| formula | space group | method | n∞ | ion-clamped dielectric constant | refractive index at 589 nm | birefringence in the long-wavelength limit | birefringence at 589 nm | Abbe number Vd |
|---|---|---|---|---|---|---|---|---|
| ReK₂Cl₄F₂ | I4/mmm | r2SCAN+rVV10 shifted to the HSE06 gap | 1.74 | 3.04 | 1.78 | 0.147 | 0.172 | 25 |